Simulation summary

When an O atom (bonded to 1 In and 3 Zn; 3.58 Å from the defect) at an O vacancy holding one H (charge +1; as H on metal; the missing O was bonded to 1 Ga and 3 Zn; nearest metals Ga at 1.8 Å, Zn at 1.9 Å, Zn at 2.9 Å, Zn at 3.1 Å and Ga at 3.3 Å) in amorphous InGaZnO₄ cooled from the melt at 3 K/ps is calculated with r²SCAN (remark: not checked against measurements; a learned potential made the glass; includes a lasting rearrangement of the glass; without the cell's charged background, about 0.2 eV higher per unit of positive charge; with the core hole its sign may differ), the initial-state O 1s binding-energy shift (relative to its element's mean in the defect-free film) is 0.30 eV and the initial-state O 1s binding-energy shift (relative to the same atom without the defect) is -0.03 eV.